formula, symmetry, case, functional, remark, result
intermetallic W2Rh3Zn, #123, "(110) face, thickness t = 7.8 Å", r2SCAN, -, DOS within ~0.2 eV of EF 0.801 states/eV per atom
bcc tantalum, -, "(001) face, thickness t = 14.8 Å", HSE06, -, DOS within ~0.2 eV of EF 0.795 states/eV per atom
vanadium indium gallium carbide (V4InGaC2), #187, "(11-20) face, thickness t = 5.9 Å", r2SCAN, -, DOS within ~0.2 eV of EF 0.524 states/eV per atom
IrCo5Ni, I4mm, "(100) surface, 6.3 Å film", BEEF-vdW, -, DOS within ~0.2 eV of EF 1.182 states/eV per atom; DOS spin polarization near EF -53.98 %; largest on-site spin moment 1.873 μ_B
intermetallic Cr3Mn4, #139, "(001) face, thickness t = 9.7 Å", v2-sregTM, -, DOS within ~0.2 eV of EF 1.118 states/eV per atom
intermetallic ScPt2Zn, #194, -, r2SCAN, -, DOS within ~0.2 eV of EF 0.389 states/eV per atom
TiPdNiAu, I-4m2, -, r2SCAN, -, DOS within ~0.2 eV of EF 0.379 states/eV per atom; average band velocity magnitude at EF 4.663 10⁵ m/s
titanium tin nitride (Ti2SnN), #160, -, r2SCAN, -, DOS within ~0.2 eV of EF 0.575 states/eV per atom; average band velocity magnitude at EF 3.856 10⁵ m/s
intermetallic Y2IrIn, #123, -, HISS, doubtful, DOS within ~0.2 eV of EF 0.471 states/eV per atom
C1 N1 Y4, #74, "(110) face, thickness t = 7.5 Å", r²SCAN+rVV10+SOC, -, DOS within ~0.2 eV of EF 0.798 states/eV per atom
As1 Ga3 N1 Sb1, #44, -, r²SCAN+SOC, -, DOS within ~0.2 eV of EF 0.176 states/eV per atom
intermetallic Ti2ZnAl, #123, "(110) face, thickness t = 5.9 Å", HSE06, -, DOS within ~0.2 eV of EF 0.491 states/eV per atom